Calculated properties

compound; symmetry; system; functional; remark; result
ClGaMgS2; R3m; -; r2SCAN+rVV10; -; barrier height for layer gliding 1.33 meV/Å^2
N6Si2Ti3; R-3m; -; DFT (r2SCAN); -; "density 4.24 g/cm^3; formation energy ΔEcp relative to the most competing phases 91 meV atom⁻¹; cohesive energy per atom 6.27 eV atom⁻¹; Fermi-level density of states 0.23 per eV per atom"
Be2Pd3Y; P6/mmm; -; DFT (r2SCAN); -; "density 7.94 g/cm^3; formation energy ΔEcp relative to the most competing phases 4 meV atom⁻¹; cohesive energy per atom 4.72 eV atom⁻¹; Fermi-level density of states 0.33 per eV per atom"
NbS3-I; P-1; -; r2SCAN+rVV10; -; volume 19.2 Å3/atom
Cs3Ga3Te2S4; C2/c; (130) surface; DFT (r2SCAN); -; surface energy γ 0.15 J/m²
InLaPd; P-62m; -; DFT (r2SCAN); -; bulk elastic modulus 80 GPa
Ag8Cs2Na2O20Rb3V5 (100) surface; I222; -; r2SCAN+rVV10; -; "E_vac − E_CBM (semilocal DFT) 3.44 eV; E_vac − E_VBM (semilocal DFT) 5.38 eV"
AlCd2LiS6Zn2; P2_1; -; r2SCAN+rVV10; -; formation energy -1.08 eV atom⁻¹
Hg7O24Si12; P6/mmm; -; hybrid DFT (HSE06); -; magnetic moment per atom 0.00 μB per atom
BaCaIN; R3m; -; DFT (r2SCAN); -; volume 27.0 Å3/atom
BBeDyRu; P2_12_12_1; -; DFT (r2SCAN); -; volume 13.3 Å3/atom
NaPaO3; Pnma; (010) surface; DFT (r2SCAN); may be polar; surface energy γ 1.53 J/m²
As2GaPd7; I4/mmm; -; DFT (r2SCAN); -; magnetic moment per atom 0.00 μB per atom
FeGe16O48PSi6; C2; -; DFT (r2SCAN); -; formation energy -2.07 eV atom⁻¹
Ga4Al2O9; C2/m; -; hybrid DFT (HSE06); -; "calculated direct band gap 4.61 eV; calculated Eg (with SOC) 4.41 eV; density 5.21 g/cm^3; formation energy ΔEcp relative to the most competing phases 15 meV atom⁻¹"
GeHo2MgO6; P2_1/c; -; hybrid DFT (HSE06); -; volume 10.8 Å3/atom